Simulation summary

According to DFT (r2SCAN), Mg4In3Al (P4/mmm) has a cell volume per atom of 21.7 Å^3/atom.